First-principles data

LaSm2Th4N7 (space group P63/mmc) by DFT (r2SCAN) → plasma energy (minimum over polarisation directions) 3.26 eV, second-largest principal plasma energy ħω_p as a fraction of the largest 1, total solar absorptance of a smooth, flat surface 49 %, luminous transmittance in daylight (10 nm film) 83 %, plasmonic quality factor −ε1/ε2 at 633 nm 0.76, 633 nm reflectivity 42 %
LiMgTaO3 (space group Imm2) by r2SCAN+rVV10 → plasma energy (minimum over polarisation directions) 0.45 eV, second-largest principal plasma energy ħω_p as a fraction of the largest 0.30, total solar absorptance of a smooth, flat surface 41 %, luminous transmittance in daylight (10 nm film) 85 %, plasmonic quality factor −ε1/ε2 at 633 nm 3.39, 633 nm reflectivity 63 %
HgBa (space group Pm-3m, no. 221) by r2SCAN+rVV10 → plasma energy (minimum over polarisation directions) 5.13 eV, second-largest principal plasma energy ħω_p as a fraction of the largest 1, total solar absorptance of a smooth, flat surface 33 %, luminous transmittance in daylight (10 nm film) 36 %
WNaO3 (space group Pm-3m, no. 221) by DFT (r2SCAN) → plasma energy (minimum over polarisation directions) 5.40 eV, second-largest principal plasma energy ħω_p as a fraction of the largest 1, total solar absorptance of a smooth, flat surface 23 %, luminous transmittance in daylight (200 nm film) 3 %, plasmonic quality factor −ε1/ε2 at 555 nm 6.29, 555 nm reflectivity 86 %
Ta4Sr3KO12 (space group Im-3, no. 204) by DFT (r2SCAN) → plasma energy (minimum over polarisation directions) 4.49 eV, second-largest principal plasma energy ħω_p as a fraction of the largest 1, total solar absorptance of a smooth, flat surface 36 %, luminous transmittance in daylight (10 nm film) 96 %, plasmonic quality factor −ε1/ε2 at 633 nm 4.16, 633 nm reflectivity 79 %
Zr3LiN4 (space group Pm-3m, no. 221) by DFT (r2SCAN) → plasma energy (minimum over polarisation directions) 5.06 eV, second-largest principal plasma energy ħω_p as a fraction of the largest 1, total solar absorptance of a smooth, flat surface 53 %, luminous transmittance in daylight (10 nm film) 82 %, plasmonic quality factor −ε1/ε2 at 633 nm 0.00, 633 nm reflectivity 8 %
Cu3Ge18O32 (space group Pm, no. 6), wavelength: 555, thickness: 200 by DFT (r2SCAN) → plasma energy (minimum over polarisation directions) 0.22 eV, second-largest principal plasma energy ħω_p as a fraction of the largest 0.61, 555 nm reflectivity 16 %, plasmonic quality factor −ε1/ε2 at 555 nm 0.00, CIE 1976 lightness (L*) 47, red–green coordinate a* 7
InTe (space group Fm-3m) by r2SCAN+rVV10 → plasma energy (minimum over polarisation directions) 6.73 eV, second-largest principal plasma energy ħω_p as a fraction of the largest 1, total solar absorptance of a smooth, flat surface 38 %, plasmonic quality factor −ε1/ε2 at 350 nm 0.09, 350 nm reflectivity 47 %, absolute reflectance anisotropy between polarizations at 350 nm 0 points